DFT results

Task: estimate the r2SCAN+rVV10 result for the etch step (*N)2(*NH)SiF + HF(g) → (*N)(*NH)SiF2 + *NH (HF breaking the Si-N back bond (to *N)) on amorphous Si3N4 with F and NH surface densities of 4.3 and 4.3 nm⁻², respectively (Si site with initial bond lengths Si-F 1.59 Å and Si-N 1.69, 1.80, 1.84 Å, breaking the 1.80 Å bond, 1.16 nm² cell) (remark: a ligand bridges two atoms, which the equation doesn't show; its edge-sharing tetrahedra may be unusually reactive; one patch of a glass that a learned potential made; one site of one small amorphous model; the surface is metastable, as it has a lower form).
Answer: interatomic distance between the newly bonded Si and F atoms in the product 1.63 Å and interatomic distance between the newly bonded N and H atoms in the product 1.02 Å